Computed values

formula; space group; method; calculated bandgap [eV]
Sc5Ge3; P6_3/mcm; MS0; 0.00